Calculated properties

According to HSE, trigonal GaAl2SbAs2 [P3m1, trigonal] has a computed minimum direct band gap of 0.692 eV.